AsSc3Se5Y3 [Cm], on the lattice of Y3Sc3AsS5 / r2SCAN / density of states within about 0.4 eV of the Fermi energy 0.424 states/eV per atom
AsGaIn4N4 [I-4m2] / HSE06 / calculated band gap Eg 0.00 eV
AuCl4Na5 [C2/m] / r2SCAN (remark: doubtful) / harmonic average of the effective mass of holes over crystal directions 0.985 m₀
Ag2PdSe [Cmcm], -2.25% biaxial strain in the (001) plane, other dimensions held / r2SCAN / density of states within about 0.2 eV of the Fermi energy 0.118 states/eV per atom / E_strain 12.71 meV/atom / ⟨σ∥⟩ (tension positive) -5.195 GPa
BiCu2O2Se2Y [Cmm2], Cmm2 order / SevenNet-0 (machine-learned potential) / arithmetic mean of the Voigt and Reuss shear moduli 24.67 GPa / polycrystalline Young's modulus (Hill) 66.69 GPa / ω_max(Γ) of the simulation cell 494.2 1/cm / relative energy vs. P4mm ordering 2.403 meV/atom / Poisson's ratio νH in the Hill approximation 0.351 / isotropic aggregate VP 3.802 km s⁻¹
ordered Ta0.5Nb0.5N [Pc] / r2SCAN / calculated min. direct gap 0.921 eV
6H-Ba4O9Ta2 [P63/m], -2.4% uniaxial strain along [1-100] / TASK / calculated min. direct gap 5.458 eV
zircon gadolinium vanadate, -2.4% uniaxial strain along [001], other dimensions held / HSE06 / largest atomic spin magnetic moment 6.841 μ_B
HfTiTe4 [P-1] / HSE06+D3(BJ) (remark: doubtful: it includes the strain energy of another functional's geometry) / formation energy -0.87 eV per atom
ordered CdSe0.5Te0.5 [P3m1] / HSE06 / calculated band gap Eg 1.06 eV
xenon [P63/mmc], at 8 GPa / rVV10 / cell volume per atom 36.8 Å³/atom
Ru3V [Pm-3m] / GW (G₀W₀@PBEsol) / calculated band gap Eg 0.00 eV
Au3In3Ni3Pd [P3m1] / HSE06 / density of states within about 0.2 eV of the Fermi energy 0.335 states/eV per atom
CdGa4P4S [R3m] / PBEsol / formation energy -0.43 eV per atom
HfTiS3Se [Cm], +5.4% shear strain between [001] and [010] / HSE06+D3 / calculated min. direct gap 0.917 eV / E_strain 11.53 meV/atom / shear stress τ 3.103 GPa
RuTiTaO6 [P42nm], -1.5% biaxial strain in the (001) plane / PET-OMat-S (machine-learned potential) / cell volume per atom 11.1 Å³/atom
PoSZr [Pnma], +3% uniaxial strain along [100] / r2SCAN+D3(BJ) / cell parameter a 6.826 angstrom / lattice constant b 3.840 angstrom / lattice constant c 13.24 angstrom / calculated density 6.361 g/cm³ / mean distance to the closest neighbouring atom 2.699 angstrom / distance from zirconium to the closest atom in its first coordination shell 2.540 angstrom
orthorhombic AgCNS [Pnnm] / r2SCAN / calculated min. direct gap 2.740 eV
HfO8Sn3 [C222] / HSE06 / formation energy -2.11 eV per atom
Ce2Pt4Sn3Zn [P-4m2], -2.25% biaxial strain in the (110) plane, other dimensions held / PBEsol / magnetic moment per atom 0.15 Bohr magnetons per atom
TiSiC2 [P63mc] / PBEsol (remark: doubtful) / harmonic average of the effective mass of holes over crystal directions 1.550 m₀
LaO6Pb2Ta [R-3] / PBEsol / cell volume per atom 15.3 Å³/atom
C8Hf2Ta3W3 [P2/m] / HSE12s / density of states within about 0.4 eV of the Fermi energy 0.248 states/eV per atom
ClF3H2Na6 [Cm] / r2SCAN / cell volume per atom 14.4 Å³/atom